Calculated properties

[LAK] Zr2N [P42/mnm]: formation energy from the elements = -1.3 eV/atom
[SG4] Sr4AuGa [P4/mmm]: formation energy from the elements = -0.3 eV/atom
[r2SCAN meta-GGA] BaSr2CaPt [P4/mmm]: formation energy from the elements = -0.4 eV/atom
[r2SCAN meta-GGA] HfTiAgCu [P4mm]: formation energy from the elements = -0.1 eV/atom
[RPA@r2SCAN] IrRhCdGa [F-43m]: formation energy from the elements = -0.3 eV/atom
[HSE06 hybrid DFT] IrRh [R-3m] (remark: doubtful: it includes the strain energy of another functional's geometry): formation energy from the elements = 0.0 eV/atom
[r2SCAN meta-GGA] CsCuSi2 [P42/mmc]: formation energy from the elements = 0.5 eV/atom
[r2SCAN meta-GGA] BaAuSn2Ge [I4mm]: formation energy from the elements = -0.5 eV/atom
[HSE06 hybrid DFT] AuAs3O8 [C2/m]: formation energy from the elements = -0.9 eV/atom
[DFT (PBEsol)] RuW3CN3 [Amm2]: formation energy from the elements = -0.1 eV/atom
[HSE06 hybrid DFT] LuPdSn [P-62m] (remark: doubtful: it includes the strain energy of another functional's geometry): formation energy from the elements = -1.0 eV/atom
[HSE06 hybrid DFT] HfSnSi2CGe3 [Cm]: formation energy from the elements = 0.3 eV/atom
[MACE-MPA-0+D3(BJ) (machine-learned potential)] LaAgTe2 [P212121]: formation energy from the elements = -1.0 eV/atom
[MS0] La2CuSi [Fm-3m]: formation energy from the elements = -0.3 eV/atom
[PBEsol+D3] In3AlTe6 [R3]: formation energy from the elements = -0.2 eV/atom
[BEEF-vdW] ordered CsBr0.75I0.25 [Cmmm]: formation energy from the elements = -1.9 eV/atom
[r2SCAN meta-GGA] HgSnSbBi [R3m]: formation energy from the elements = 0.1 eV/atom
[DFT (PBEsol)] HfAu5 [P-62m]: formation energy from the elements = -0.3 eV/atom
[r2SCAN+rVV10] lutetium tantalate [Cmc21] (remark: doubtful: it includes the strain energy of another functional's geometry): formation energy from the elements = -3.5 eV/atom
[r2SCAN meta-GGA] Ta5Rh [P4/mmm]: formation energy from the elements = -0.2 eV/atom
[HSE06 hybrid DFT] SrAg2SiS4 [I222]: formation energy from the elements = -1.0 eV/atom
[DFT-LDA] NiYSe [Amm2]: formation energy from the elements = -1.1 eV/atom
[r2SCAN+SOC] Bi2Sn3P6 [R3m]: formation energy from the elements = 0.1 eV/atom
[HSE06 hybrid DFT] NbAl3 [P63/mmc]: formation energy from the elements = -0.3 eV/atom [experimental value: NbAl3 (I4/mmm): formation enthalpy -28.4 kcal/mol (298 K)]